Task: estimate the r2SCAN+rVV10 with HSE06 band edges result for P6222 NbGe2(10-10) on P42/mnm MgF2(110) (remark: this method failed a lab check: a barrier's change between two metals on one substrate).
Answer: Schottky barrier height for electrons 2.09 eV and Schottky barrier height for holes 7.55 eV

Task: estimate the r2SCAN+rVV10 with HSE06 band edges result for a hexagonal molybdenum phosphide (101̄0)/tetragonal iron(II) fluoride (001) stack (remark: this method failed a lab check: a barrier's change between two metals on one substrate).
Answer: Schottky barrier height for electrons 2.12 eV and Schottky barrier height for holes 1.59 eV

Task: estimate the r2SCAN+rVV10 with HSE06 band edges result for Pm-3m ErMg(111) on R-3 In6WO12(0001) (remark: this method failed a lab check: a barrier's change between two metals on one substrate; 4f levels left out).
Answer: Schottky barrier height for electrons -0.369 eV and Schottky barrier height for holes 4.09 eV

Task: estimate the r2SCAN+rVV10 with HSE06 band edges result for the rhodium(001)/yttrium disilicate (110) interface.
Answer: Schottky barrier height for electrons 2.86 eV

Q: What does r2SCAN+rVV10 with HSE06 band edges give for a cubic LiGa(110)/cubic aluminum antimonide (110) stack (remark: this method failed a lab check: a barrier's change between two metals on one substrate)?
A: The Schottky barrier height for electrons is 0.258 eV and the Schottky barrier height for holes is 1.30 eV.

Q: What does r2SCAN+rVV10 with HSE06 band edges give for a trigonal ditantalum nitride (101̄0)/cubic beryllium sulfide (110) stack (remark: this method failed a lab check: a barrier's change between two metals on one substrate)?
A: The Schottky barrier height for electrons is 1.49 eV and the Schottky barrier height for holes is 2.59 eV.

Q: What does r2SCAN+rVV10 with HSE06 band edges give for a hexagonal lutetium(0001)/hexagonal Zr₂N₂S(0001) stack (remark: this method failed a lab check: a barrier's change between two metals on one substrate)?
A: The Schottky barrier height for electrons is -0.239 eV and the Schottky barrier height for holes is 1.67 eV.

Task: estimate the r2SCAN with hybrid band edges result for amorphous Si1O1.71N0.19 on GaN (remark: a learned potential made the glass; this method failed a lab check: barrier for electrons).
Answer: conduction band offset (Si₁O₁.₇₁N₀.₁₉ relative to GaN) 3.85 eV

Task: estimate the r2SCAN+rVV10 with HSE06 band edges result for a rhombohedral PtCoO₂(0001)/trigonal silica(011̄1) stack (remark: this method failed a lab check: a barrier's change between two metals on one substrate).
Answer: Schottky barrier height for electrons 3.51 eV and Schottky barrier height for holes 4.36 eV

Task: estimate the r2SCAN+rVV10 with HSE06 band edges result for a cubic YPt₃(100)/trigonal Ge₂As₂Te₅(0001) stack (remark: this method failed a lab check: a barrier's change between two metals on one substrate).
Answer: Schottky barrier height for electrons 0.170 eV and Schottky barrier height for holes 0.282 eV

Task: estimate the r2SCAN+rVV10 with HSE06 band edges result for V(110) on HfO2(110) (polar orthorhombic hafnia structure).
Answer: Schottky barrier height for electrons 1.51 eV

Q: What does r2SCAN+rVV10 with HSE06 band edges give for an orthorhombic zirconium monosilicide (010)/orthorhombic rhodium(III) sulfide (100) stack (remark: this method failed a lab check: a barrier's change between two metals on one substrate)?
A: The Schottky barrier height for electrons is 0.423 eV and the Schottky barrier height for holes is 0.722 eV.

Q: What does r2SCAN with HSE06 band edges give for scandium arsenide on AlGaAs₂(110) (remark: this method failed a lab check: a barrier's change between two contacts on one III–V crystal; this method failed a lab check: a barrier's change between two nitrides or other such compounds on Si or Ge)?
A: The Schottky barrier height for electrons is 1.14 eV and the Schottky barrier height for holes is 0.602 eV.

Task: estimate the r2SCAN+rVV10 with HSE06 band edges result for a hexagonal niobium nitride (101̄0)/tetragonal CZTSe(100) stack (remark: this method failed a lab check: a barrier's change between two metals on one substrate).
Answer: Schottky barrier height for electrons 0.0746 eV and Schottky barrier height for holes 0.689 eV

Q: What does r2SCAN+rVV10 with HSE06 band edges give for Mo(110) on ZrO2(110) (polar orthorhombic hafnia structure)?
A: The Schottky barrier height for electrons is 1.58 eV.

Task: estimate the r2SCAN+rVV10 with HSE06 band edges result for the zirconium silicon sulfide/ML platinum ditelluride junction (remark: this method failed a lab check: a barrier's change between two contacts, against spectra).
Answer: Schottky barrier height for electrons 0.851 eV and Schottky barrier height for holes -0.200 eV